Computed values

When an O atom (bonded to 2 In and 1 Zn; 2.90 Å from the defect) at an O vacancy holding two H (charge 0; as two H on metals; the missing O was bonded to 2 Ga and 1 Zn; nearest metals Ga at 1.9 Å, Zn at 1.9 Å, Ga at 2.2 Å, Ga at 2.8 Å and In at 3.6 Å) in amorphous In-Ga-Zn oxide (In:Ga:Zn = 2:1:1) is calculated with HSE06 on r2SCAN geometries (remark: such values missed their lab check; a learned potential made the glass; includes a lasting rearrangement of the glass), the C_Q(¹⁷O) is 5.86 MHz.

When an O atom (bonded to 2 In, 1 Ga and 1 Zn; 2.80 Å from the defect) at an O vacancy holding one H (charge +1; as H on metal; the missing O was bonded to 3 In and 1 Ga; nearest metals Ga at 1.9 Å, In at 2.2 Å, In at 2.4 Å, In at 2.6 Å and Ga at 3.6 Å) in amorphous InGaZnO4 is calculated with LAK on r2SCAN geometries (remark: such values missed their lab check; a learned potential made the glass), the C_Q(¹⁷O) is 4.32 MHz.

When an O atom (bonded to 3 In and 1 Ga at 1.90 to 2.27 Å) in amorphous mixed oxide of indium, gallium and zinc in the atomic proportions 10:1:1 (no defects, quench #3) is calculated with r2SCAN meta-GGA (remark: such values missed their lab check; a learned potential made the glass), the C_Q(¹⁷O) is -2.73 MHz and the quadrupolar asymmetry is 0.77.